[DFT (r2SCAN)] asymmetric 53° grain boundary (12 -10 -2 3)/(-4 -6 10 13) in hcp Ru with interstitial C, ML-potential energy ranking 37 of 123 (1 = lowest energy), solute loading 0.77 atoms per nm² (remark: not checked against measurements): segregation energy from its most stable site in bulk Ru (negative if bound) = -0.74 eV